Simulation summary

LDA (VWN) gives a (0 0 1)-oriented surface of δ-TiN (10.6 Å film) a density of states within about 0.2 eV of the Fermi level of 0.433 states/eV per atom.